First-principles data

P21/c monoclinic phase of HfO2 with Tb dopants at 18.8% of cation sites and charge-neutralizing O vacancies at 4.69% of sites, 0 GPa, Hf26Tb6O61 quasirandom supercell, single configuration
functional: LDA
remark: not checked against measurements
shortest edge of the pseudocubic cell: 5.133 Å
middle edge of the pseudocubic cell: 5.163 Å
longest edge of the pseudocubic cell: 5.265 Å

the aqueous cleavage of the W-O bond of WO2(OH)-OWO2OH (a cluster model of WO3) by NH2OH (by its O), 3 further explicit waters, etchant at 1 mol/L, an alternative to the lowest path found, a path on which the metal first binds the new group
functional: ωB97M-V/SMD//B3LYP-D4
remark: this method missed its lab check; the metal has fewer neighbors than in many solids, so may react far more easily than its film; the metal may hold too few waters; ωB97M-V's barriers on metals are below measured ones; forms with a further bridge, which can be much lower, were left out
Gibbs energy barrier at 25 °C (largest rise from the reactants or any minimum reached first): 47.5 kJ/mol

amorphous InGaZnO_x (In/Ga/Zn molar ratio 4/1/1), O atom (bonded to 3 In and 1 Zn; 3.40 Å from the defect) at an O vacancy with one H 3.5 Å away (charge -1; as H on metal; the missing O was bonded to 2 In and 1 Ga; the metals nearest to the vacant site are In at 1.7 Å, In at 1.8 Å, In at 2.1 Å, In at 3.0 Å and In at 3.6 Å)
functional: LAK on r2SCAN geometries
remark: such values missed their lab check; a learned potential made the glass; it may ionize in a larger cell; metals trap two of the electrons, and in HSE06 such forms are almost never as stable as charge +1
quadrupole coupling C_Q of ¹⁷O: 1.10 MHz

atomic Cl on the Ti(0001) surface, 1.9 Cl atoms/nm², most stable site
functional: rev-vdW-DF2
remark: magnetic, but relaxed without spin
largest displacement of a host atom: 0.11 Å
strain energy of the host lattice: 0.07 eV

reaction Zr(CH3O)(MeCp)2(CH3)* → Zr(MeCp)2(CH3)* + CH3O* on Al-terminated D023-ZrAl3(110)
functional: optB88-vdW//rev-vdW-DF2
remark: the same calculation in rev-vdW-DF2 missed its lab check; the barrier may be too low, as DFT didn't follow the whole path
activation barrier from the adsorbed reactant: 0.95 eV
energy of the transition state relative to the gas-phase reactant: -0.52 eV

non-crystalline InGaZnO4, O atom (neighbours Ga at 1.82 Å (which has 4 O), Ga at 1.86 Å (4 O), In at 2.23 Å (6 O); 2.54 Å from the defect) at an O vacancy with one H 2.3 Å away (charge +1; as H on metal; the missing O was bonded to 1 In, 1 Ga and 2 Zn; the metals nearest to the vacant site are Ga at 2.0 Å, Zn at 2.2 Å, Zn at 2.4 Å, In at 3.0 Å and Ga at 3.1 Å)
functional: LAK on r2SCAN geometries
remark: such values missed their lab check; a learned potential made the glass
quadrupole coupling C_Q of ¹⁷O: 4.91 MHz
field-gradient asymmetry η: 0.56

Si, pair made of substitutional Se and substitutional S, charge +1, spin 1/2, about C3v symmetry, nucleus: Se with 3 Si at 2.41 Å, part of the defect, 4.19 Å from the atom with the most spin
functional: HSE
remark: probably depends on the cell's size; sensitive to the k-mesh; the isotropic part lacks core polarization; in a test radical the isotropic part was over 25% off the all-electron value
isotropic ⁷⁷Se hyperfine coupling a: 526 MHz
axial ⁷⁷Se hyperfine coupling b (A∥ = a + 2b): 6.04 MHz

held-flat layered hexagonal Zn0.67Mg0.33O with S on the anion site at 4.17% occupancy, 0 GPa, Zn32Mg16O46S2 quasirandom supercell, single configuration
functional: HSE06 on r2SCAN+rVV10 geometries
remark: not checked against measurements
highest filled level relative to the wurtzite phase's (aligned at the anions): 0.32 eV
lowest empty level relative to the wurtzite phase's (aligned at the anions): 0.10 eV

amorphous InGaZnO_x (In/Ga/Zn molar ratio 2/3/1), Zn atom (bonded to 5 O; 2.74 Å from the defect) at interstitial H (charge -1; as a hydroxyl; nearest metals Ga at 2.1 Å, Ga at 2.3 Å, In at 2.4 Å, Zn at 2.7 Å and Zn at 3.2 Å)
functional: r²SCAN
remark: not checked against measurements; a learned potential made the glass; the structure isn't a minimum in HSE06; metals trap two of the electrons, and in HSE06 such forms are almost never as stable as charge +1; without the cell's charged background, about 0.2 eV higher per unit of positive charge; with the core hole its sign may differ
initial-state Zn 1s binding-energy shift (relative to its element's mean in the defect-free film): -0.16 eV
initial-state Zn 1s binding-energy shift (relative to the same atom without the defect): 0.14 eV

bimolecular oxidative-addition reaction between Pt(CH2CHCH2)2(g) and CH3CH2I(g) producing Pt(CH2CHCH2)2(C2H5)I(g)
functional: PBE0-D3(BJ)//ωB97X-D3(BJ)
remark: the same calculation in ωB97M-V missed its lab check on activation energies; backside and radical paths weren't searched
activation enthalpy at 298 K (from separated reactants, singlet path): 120.5 kJ/mol

gaseous MoS2, name: molybdenum disulfide
functional: binary-encounter-Bethe (BEB) theory on G0W0 levels//ωB97X-D3(BJ)
remark: not checked against measurements
electron-impact ionization rate coefficient (Maxwellian electrons, kT = 2 eV): 9e-16 m³/s
electron-impact ionization rate coefficient (Maxwellian electrons, kT = 3 eV): 5.9e-15 m³/s
electron-impact ionization rate coefficient (Maxwellian electrons, kT = 5 eV): 3.1e-14 m³/s
electron-impact ionization rate coefficient (Maxwellian electrons, kT = 10 eV): 1.3e-13 m³/s

4H-SiC [P63mc], Mo in an interstitial position, 4H polytype, charge +3, spin 3/2, about C3v symmetry, nucleus: C with 4 Si at 1.76 to 1.89 Å, 4.02 Å from the atom with the most spin, mean of 3 alike
functional: HSE
remark: the ground state is unsure
principal ¹³C hyperfine value (smallest in size): 2.27 MHz
principal ¹³C hyperfine value (middle in size): 2.51 MHz
principal ¹³C hyperfine value (largest in size): 5.42 MHz
core-polarization part of the isotropic ¹³C hyperfine coupling: -0.95 MHz

HfZrO4 [Pc], pair made of a W-on-Hf substitution and a Mg-on-Hf substitution, ordered phase of the alloy, minimum-energy defect configuration at each q
functional: HSE
remark: not checked against measurements
transition level above valence band (-1/-2): 3.88 eV
pressure coefficient of the transition level's height above the valence band (-1/-2): 15 meV/GPa
pressure coefficient of the transition level's depth below the conduction band (-1/-2): -4 meV/GPa

RuSi [Pm-3m], Na diffusion via vacancies, substitutional on the Si site, paired with V_Si
functional: r²SCAN
remark: not checked against measurements; may not be converged with the cell's size
solute-vacancy binding energy (positive if they attract): -0.44 eV

N-on-O substitutional defect near the amorphous SiO2/amorphous InGaZnO4 heterointerface, z = 3.0 Å into a-InGaZnO4 (z = 0 at interface 1), bonding neighbors: 1 Ga, 1 In, 2 Zn
functional: r²SCAN
remark: one site in one model; a metastable level in HSE06; the glass itself may hold the carrier; includes a wider rearrangement of the stack; not converged with the cell's size; its depth differs with its charge; the same calculation in HSE06 missed its lab check
transition level above valence band of amorphous InGaZnO4 (+2/+1): 0.35 eV
transition level above valence band of amorphous InGaZnO4 (+1/0): 1.41 eV

glassy La2Si2O7, one Ne atom, at one cell's bottleneck, in a ring of 3 La, 2 Si and 5 O atoms, centred 1.39 Å from the nearest atom of the undisturbed glass, closest contact Ne to O 2.40 Å
functional: transition-state theory on r2SCAN+rVV10
remark: not checked against measurements; a learned potential made the glass; bonds of the glass change; the energy may include a settling of the glass; the top is approximate, as no saddle converged; uncertain by an order of magnitude or more; a real film may be far more permeable
log10 of the permeability in mol/(m s Pa) (that cell's, dilute gas, 25 °C): -39.9
log10 of the permeability in mol/(m s Pa) (that cell's, dilute gas, 200 °C): -30.1
log10 of the permeability in mol/(m s Pa) (that cell's, dilute gas, 400 °C): -25.2
log10 of the permeability in mol/(m s Pa) (that cell's, dilute gas, 900 °C): -20.2

InP [P63mc], wurtzite, uniaxial tension along [2-1-10], all other stress components relaxed
functional: r²SCAN
transverse strain (along [0001], at 15% tensile strain): -3.0 %
transverse strain (along [0001], at 17.5% tensile strain): -3.8 %
transverse strain (along [0001], at 20% tensile strain): -4.5 %
transverse strain (along [0001], at 22.5% tensile strain): -5.2 %
transverse strain (along [0001], at 25% tensile strain): -6.1 %
transverse strain (along [0001], at 27.5% tensile strain): -7.0 %

Ge vacancy near the Si(001)/pseudomorphic Ge interface, in Ge, 5.1 Å from interface 1, site coordinated by 4 Ge, EF at the Ge VBM, chemical potential referenced to Ge
functional: r²SCAN
remark: one site in one model; not checked against measurements
formation energy (charge 0): 1.62 eV
formation energy (charge -1): 1.50 eV
formation energy (charge -2): 1.58 eV

monoclinic HfO2, Pb-on-Hf substitution, charge +1, spin 1/2, about C1 symmetry, nucleus: Hf with 7 O at 2.04 to 2.21 Å, 2.14 Å from the atom with the most spin
functional: HSE
net spin on the atom (in its Voronoi cell): -0.014 electrons
net s spin on the atom (in its PAW sphere): -0.001 electrons
net p spin on the atom (in its PAW sphere): -0.001 electrons
net d spin on the atom (in its PAW sphere): -0.015 electrons

amorphous Ga-Zn-O with Ga:Zn = 1:2, random atom, no defects introduced
functional: HSE06 ΔSCF on r2SCAN geometries
remark: not checked against measurements; a learned potential made the glass
core-level Ga 2p binding-energy shift (relative to its element's mean in the defect-free film, mean over 14 sites): -0.06 eV
core-level Ga 2p binding-energy shift (relative to its element's mean in the defect-free film, lowest of 14 sites): -0.61 eV
core-level Ga 2p binding-energy shift (relative to its element's mean in the defect-free film, highest of 14 sites): 0.48 eV
scatter (1σ) of the core-level Ga 2p binding-energy shift (over 14 sites): 0.32 eV
core-level O 1s binding-energy shift (relative to its element's mean in the defect-free film, mean over 56 sites): 0.01 eV
core-level O 1s binding-energy shift (relative to its element's mean in the defect-free film, lowest of 56 sites): -0.86 eV

amorphous Ga2O3, Ga atom (bonded to 4 O; to 5 O without the defect; 2.23 Å from the defect) at an O vacancy (charge +2; the missing O was bonded to 3 Ga; nearest metals Ga at 2.1 Å, Ga at 2.1 Å, Ga at 2.2 Å, Ga at 3.1 Å and Ga at 3.1 Å)
functional: HSE06 on r2SCAN geometries
remark: such values missed their lab check; a learned potential made the glass
quadrupole coupling C_Q of ⁷¹Ga: 19.3 MHz

antipolar orthorhombic (Pbca) ZrO2 with Zn on 3.12% of the cation sites and compensating vacancies on 1.56% of the O sites, clamped to the polar phase's (111) plane at 0% biaxial strain, in its own lowest orientation, one quasi-random Zr31ZnO63 cell
functional: HSE06 on r2SCAN+rVV10 geometries
remark: not checked against measurements
calculated band gap (counting any defect levels): 5.1 eV

reaction Ti(cyclo[CCHCHCHCH])Cl3* → TiCl3* + cyclo[CCHCHCHCH]* on Si-terminated C49-TiSi2(021) (axes a < c < b)
functional: harmonic transition-state theory on rev-vdW-DF2
remark: this method missed its lab check on barriers; the saddle has no imaginary mode on a rigid slab; a much lower path may exist; DFT didn't follow the whole path
log10 of the forward rate constant in s⁻¹ (200 °C): 0.7
log10 of the forward rate constant in s⁻¹ (300 °C): 2.9
log10 of the forward rate constant in s⁻¹ (400 °C): 4.4

p(2×2)-reconstructed clean Ge(100) with buckled dimers, one impact of a neutral 50 eV Ar atom, θi = 0° from the normal, aim point 0.1 Å off the topmost Ge, impact parameter b = 0.10 Å (top Ge) and 1.87 Å (Ge, 1.6 Å deep), T_slab = 0 K, depth = 0 at the topmost host atom, positive downward
functional: r2SCAN molecular dynamics
remark: one trajectory, not a mean
kinetic energy of the slab (at 33.7 fs): 42.28 eV
kinetic energy of the slab (at 47.5 fs): 40.98 eV
kinetic energy of the slab (at 62 fs): 32.21 eV
kinetic energy of the slab (at 102.4 fs): 31.50 eV
kinetic energy of the slab (at 434.3 fs): 3.86 eV